Computed values

DFT-LDA run on tetragonal strontium hafnium oxide (I4/mcm, tetragonal), +0.75% strain applied along the [110] axis finished: CBM effective mass = 0.60 m_0
r2SCAN meta-GGA run on tetragonal Y2FeAu (P4/mmm, tetragonal) (remark: doubtful) finished: magnetic moment per atom = 0.49 μB/atom
DFT-LDA run on monoclinic H2TeAsF5 (P2_1, monoclinic) finished: CBM effective mass = 1.05 m_0
GW (G0W0 from r2SCAN) run on monoclinic La2Zr2SiO9 (C2/m, monoclinic) finished: calculated bandgap = 5.99 eV
DFT (PBEsol) run on orthorhombic TiMoGe2Si2 (F222, orthorhombic) finished: formation energy from the elements = -0.45 eV atom⁻¹
MACE-MPA-0 (machine-learned potential) run on orthorhombic Pt3PdNi4 (Pmm2, orthorhombic) finished: isotropic shear modulus μ (Hill approximation) = 69.43 GPa, Hill-averaged Young's modulus = 187.7 GPa, Hill-averaged Poisson ratio = 0.352, vL (polycrystal) = 4.607 km s⁻¹, aggregate shear-wave velocity VS = 2.204 km s⁻¹, Debye characteristic temperature from elastic data = 310.2 K
EAM (force field) run on monoclinic Pd4Ag5 (C2/m, monoclinic), biaxially strained by +1.5% in the (001) plane finished: strain energy Es = 2.935 meV/atom, ⟨σ∥⟩ (tension positive) = 1.906 GPa
HSE06 hybrid DFT run on Zr2CuAsP (P3m1), at 2.5 GPa (remark: doubtful: the run may have ended in a false, metastable or unconverged electronic or spin state) finished: DOS within ~0.2 eV of EF = 0.410 states/eV per atom
MACE-MPA-0 (machine-learned potential) run on tetragonal FeCu4S5 (I-4, tetragonal) (remark: without LO-TO splitting) finished: highest Γ-point phonon frequency = 346 cm^-1
DFT (PBEsol) run on rhombohedral silver bismuth diselenide (R-3m, rhombohedral), under 1.5 GPa pressure finished: reflectance R at λ = 589 nm = 68.92 %, refractive index at 589 nm = 5.995, extinction coefficient k at 589 nm = 5.312, refractive index at 193 nm = 1.132, extinction coefficient k at 193 nm = 1.460, strong-absorption edge at α = 10 × 10⁴ cm⁻¹ = 1.247 eV
DFT (PBEsol) run on orthorhombic Sr2Ge (Pnma), on the lattice of Sr2Si finished: calculated bandgap = 0.27 eV
HSE06@PBE run on SnSO3 (P21/m), on the lattice of PbSO3 finished: calculated bandgap = 3.78 eV